Computed values

Compound & Symmetry & Method & Result \\
\hline
LaAgAl3 & I-4m2 & r2SCAN meta-GGA & distance between nearest aluminum atoms 2.58 Å; first-neighbor distance r(Ag–Al) 2.64 Å; first-neighbor distance r(La–Al) 3.33 Å \\
monoclinic chromium zirconium telluride Cr2ZrTe4 & No. 12 & r2SCAN+rVV10 & first-neighbor distance r(Cr–Te) 2.73 Å; first-neighbor distance r(Zr–Te) 2.88 Å \\
rhombohedral Y3RhZn8 intermetallic & No. 160 & r2SCAN meta-GGA & distance between nearest zinc atoms 2.58 Å; first-neighbor distance r(Y–Rh) 2.79 Å; first-neighbor distance r(Y–Zn) 2.97 Å \\
monoclinic potassium bismuth oxide K5BiO5 & No. 15 & r2SCAN meta-GGA & first-neighbor distance r(Bi–O) 2.08 Å; first-neighbor distance r(K–O) 2.59 Å \\
tetragonal Al2MnNi2Pt2Ti & No. 115 & r2SCAN meta-GGA & first-neighbor distance r(Pt–Al) 2.59 Å; first-neighbor distance r(Ti–Pt) 2.59 Å; first-neighbor distance r(Mn–Ni) 2.60 Å; first-neighbor distance r(Ni–Al) 2.60 Å \\
monoclinic thallium chromium neptunium sulfide Tl2CrNp2S6 & No. 12 & r2SCAN+rVV10 & first-neighbor distance r(Cr–S) 2.48 Å; first-neighbor distance r(Np–S) 2.72 Å; first-neighbor distance r(Tl–S) 3.15 Å \\
orthorhombic barium cerium yttrium oxide Ba2CeYO5 & No. 36 & r2SCAN+U & first-neighbor distance r(Y–O) 2.22 Å; first-neighbor distance r(Ce–O) 2.23 Å; first-neighbor distance r(Ba–O) 2.54 Å \\
monoclinic C24H14O & No. 4 & r2SCAN+rVV10 & first-neighbor distance r(H–O) 0.97 Å; first-neighbor distance r(C–H) 1.08 Å; first-neighbor distance r(C–O) 1.35 Å; distance between nearest carbon atoms 1.37 Å \\
monoclinic potassium uranium zirconium sulfide K2UZr2S6 & No. 12 & r2SCAN+rVV10 & first-neighbor distance r(Zr–S) 2.61 Å; first-neighbor distance r(U–S) 2.74 Å; first-neighbor distance r(K–S) 3.10 Å \\
TaCo3In2 & P4/mmm & r2SCAN meta-GGA & first-neighbor distance r(Ta–Co) 2.59 Å; first-neighbor distance r(Co–In) 2.69 Å \\
tetragonal La4Ag3 intermetallic & No. 139 & r2SCAN meta-GGA & distance between nearest silver atoms 3.07 Å; first-neighbor distance r(La–Ag) 3.16 Å \\
rhombohedral SrIrCu2 intermetallic & No. 166 & r2SCAN meta-GGA & first-neighbor distance r(Ir–Cu) 2.48 Å; first-neighbor distance r(Sr–Cu) 2.90 Å \\
triclinic C2N7O6Rb & No. 2 & r2SCAN meta-GGA & first-neighbor distance r(N–O) 1.21 Å; distance between nearest nitrogen atoms 1.32 Å; first-neighbor distance r(C–N) 1.34 Å; distance between nearest carbon atoms 1.46 Å; first-neighbor distance r(Rb–N) 3.00 Å \\
rhombohedral Br12Ca7S & No. 148 & r2SCAN+rVV10 & first-neighbor distance r(Ca–Br) 2.86 Å; first-neighbor distance r(Ca–S) 2.91 Å \\
monoclinic NbSSe2 & No. 11 & r2SCAN+rVV10 & distance between nearest selenium atoms 2.49 Å; first-neighbor distance r(Nb–S) 2.52 Å \\
RbSb(SO4)F2 & Pna21 & r2SCAN meta-GGA & first-neighbor distance r(S–O) 1.45 Å; first-neighbor distance r(Sb–F) 1.94 Å; first-neighbor distance r(Rb–F) 2.88 Å \\
CsIrNbO6 & Imma & r2SCAN meta-GGA & first-neighbor distance r(Ir–O) 1.91 Å; first-neighbor distance r(Nb–O) 1.96 Å; first-neighbor distance r(Cs–O) 3.23 Å \\
orthorhombic Ti3MnAl2 intermetallic & No. 65 & r2SCAN meta-GGA & first-neighbor distance r(Ti–Mn) 2.59 Å; first-neighbor distance r(Ti–Al) 2.66 Å \\
tetragonal strontium magnesium platinum germanide Sr2MgPt3Ge4 & No. 115 & r2SCAN meta-GGA & first-neighbor distance r(Pt–Ge) 2.52 Å; first-neighbor distance r(Mg–Ge) 2.66 Å; first-neighbor distance r(Sr–Ge) 3.32 Å \\
orthorhombic silver antimonide Ag5Sb & No. 65 & r2SCAN meta-GGA & distance between nearest silver atoms 2.89 Å; first-neighbor distance r(Ag–Sb) 2.96 Å \\
rhombohedral FePt2Sn4 intermetallic & No. 166 & r2SCAN meta-GGA & first-neighbor distance r(Fe–Pt) 2.58 Å; first-neighbor distance r(Pt–Sn) 2.70 Å; first-neighbor distance r(Fe–Sn) 2.79 Å \\
monoclinic cadmium iron fluoride CdFeF5 & No. 15 & r2SCAN+U & first-neighbor distance r(Fe–F) 1.89 Å; first-neighbor distance r(Cd–F) 2.15 Å \\
rhombohedral thallium lead magnesium oxide Tl2PbMgO6 & No. 146 & r2SCAN meta-GGA & first-neighbor distance r(Mg–O) 2.09 Å; first-neighbor distance r(Pb–O) 2.15 Å; first-neighbor distance r(Tl–O) 2.19 Å \\
monoclinic Cd2O6Rb2Te & No. 12 & r2SCAN meta-GGA & first-neighbor distance r(Te–O) 1.96 Å; first-neighbor distance r(Cd–O) 2.32 Å; first-neighbor distance r(Rb–O) 2.82 Å \\
Sc6TeSe5 & C2/m & r2SCAN meta-GGA & first-neighbor distance r(Sc–Se) 2.62 Å; first-neighbor distance r(Sc–Te) 2.92 Å \\
tetragonal barium tin ruthenium oxide Ba3SnRuO7 & No. 107 & r2SCAN meta-GGA & first-neighbor distance r(Ru–O) 2.00 Å; first-neighbor distance r(Sn–O) 2.04 Å; first-neighbor distance r(Ba–O) 2.68 Å \\
orthorhombic Mg6Au5Zn intermetallic & No. 71 & r2SCAN meta-GGA & first-neighbor distance r(Mg–Au) 2.77 Å; first-neighbor distance r(Mg–Zn) 2.86 Å \\
rhombohedral Mg6In12Ga intermetallic & No. 148 & r2SCAN meta-GGA & first-neighbor distance r(Mg–Ga) 2.97 Å; first-neighbor distance r(Mg–In) 3.02 Å; distance between nearest indium atoms 3.05 Å \\
cubic Ba2O6SbTb & No. 225 & r2SCAN meta-GGA & first-neighbor distance r(Sb–O) 1.99 Å; first-neighbor distance r(Tb–O) 2.24 Å; first-neighbor distance r(Ba–O) 2.99 Å \\
La4Fe & Fdd2 & r2SCAN meta-GGA & first-neighbor distance r(La–Fe) 2.30 Å \\
monoclinic BrCl2NaSn & No. 11 & r2SCAN+rVV10 & first-neighbor distance r(Sn–Cl) 2.62 Å; first-neighbor distance r(Na–Cl) 2.74 Å; first-neighbor distance r(Na–Br) 2.81 Å \\
monoclinic As3Sb2Sc6Te & No. 12 & r2SCAN meta-GGA & first-neighbor distance r(Sc–As) 2.72 Å; first-neighbor distance r(Sc–Sb) 2.92 Å; first-neighbor distance r(Sc–Te) 2.96 Å \\